InGaZnO₄ (amorphous, quench rate = 270 K/ps), Ga atom (bonded to 4 O; 2.56 Å from the defect) at an O vacancy holding one H (charge +1; as H on metal; the missing O was bonded to 2 In and 2 Ga; nearest metals Ga at 1.9 Å, In at 2.2 Å, Ga at 2.6 Å, In at 2.8 Å and In at 3.5 Å) | LAK on r²SCAN geometries (remark: such values missed their lab check; a learned potential made the glass) | quadrupole coupling C_Q of ⁷¹Ga: 31.6 MHz
In-Ga-Zn oxide (amorphous, 1:3:2 metal atomic ratio), Ga atom (bonded to 4 O at 1.82 to 1.99 Å), defect-free quenched configuration #5 | r²SCAN (remark: such values missed their lab check; a learned potential made the glass) | quadrupole coupling C_Q of ⁷¹Ga: 25.3 MHz | field-gradient asymmetry η: 0.76
In-Ga-Zn oxide (amorphous, 2:2:1 metal atomic ratio), Ga atom (bonded to 4 O at 1.83 to 1.88 Å), defect-free quenched configuration #5 | LAK on r²SCAN geometries (remark: such values missed their lab check; a learned potential made the glass) | quadrupole coupling C_Q of ⁷¹Ga: 19.3 MHz
amorphous In-Ga-O with In:Ga = 1:1, Ga atom (bonded to 4 O at 1.82 to 1.92 Å), defect-free quenched configuration #3 | LAK on r²SCAN geometries (remark: such values missed their lab check; a learned potential made the glass) | quadrupole coupling C_Q of ⁷¹Ga: 24.1 MHz
In-Ga-Zn oxide (amorphous, 5:1:3 metal atomic ratio), Ga atom (bonded to 5 O; to 6 O without the defect; 3.67 Å from the defect) at an O vacancy holding two H (charge 0; as two H on metals; the missing O was bonded to 3 In and 1 Zn; nearest metals In at 1.9 Å, In at 2.5 Å, In at 2.5 Å, Zn at 2.6 Å and In at 3.6 Å) | r²SCAN (remark: such values missed their lab check; a learned potential made the glass; the sign means little, as η is near 1) | quadrupole coupling C_Q of ⁷¹Ga: -17.1 MHz | field-gradient asymmetry η: 0.94
a-Ga₂O₃, Ga atom (bonded to 4 O; 3.67 Å from the defect) at interstitial H (charge -1; as a hydroxyl; nearest metals Ga at 2.3 Å, Ga at 2.5 Å, Ga at 2.6 Å, Ga at 2.9 Å and Ga at 3.2 Å) | r²SCAN (remark: such values missed their lab check; a learned potential made the glass; metals trap two of the electrons, and in HSE06 such forms are almost never as stable as charge +1; includes a lasting rearrangement of the glass; the sign means little, as η is near 1) | quadrupole coupling C_Q of ⁷¹Ga: 13.5 MHz | field-gradient asymmetry η: 0.95
In-Ga-Zn oxide (amorphous, 2:1:1 metal atomic ratio), Ga atom (bonded to 4 O; 3.97 Å from the defect) at an O vacancy holding one H (charge +1; as H on metal; the missing O was bonded to 2 In and 1 Ga; nearest metals In at 2.1 Å, In at 2.1 Å, Ga at 2.8 Å, Zn at 3.7 Å and Ga at 3.9 Å) | r²SCAN (remark: such values missed their lab check; a learned potential made the glass; includes a lasting rearrangement of the glass) | quadrupole coupling C_Q of ⁷¹Ga: 26.0 MHz | field-gradient asymmetry η: 0.36